Computed values

Within HSE06@PBE, a Va_{Se}^{0} center (site 2 of 3) in Ga3InTeSe3 (space group P3m1, trigonal) (under -2.4% of biaxial strain in the (0001) plane (on the ordered crystal's own axes), 32-atom cell) is found to have a calculated largest gap near EF of 0.783 eV and a calculated E_LUMO − E_HOMO of 0.783 eV. The (0001) surface of hexagonal Rb3Sb (space group P63/mmc) (16.7 Å film) was studied in DFT (PBEsol), where its ionisation energy equals 2.12 eV. Measurements on Rb3Sb (P63/mmc) find an ionisation energy of 2.2 eV (film, effective photoemission threshold of photocathode). Within HSE06@PBE, a (11-20) thin film of AlBN2 (about 7 Å thick, with Sb for the outermost N) is found to have a calculated min. direct gap of 2.291 eV. GeSb2Te4 (space group R-3m, rhombohedral) was studied in DFT (PBEsol), where its N(E) within ~0.4 eV of EF equals 0.464 states/eV per atom.